Formula	System	Theory	max. Hirshfeld spin on one NMe2 ligand	Hirshfeld spin population (N_α − N_β) of the iPrO moiety
gaseous Si(NMe2)2(OiPr)	name: bis(dimethylamido)(isopropoxo)silicon	ωB97X-D3(BJ)	0.13	0.10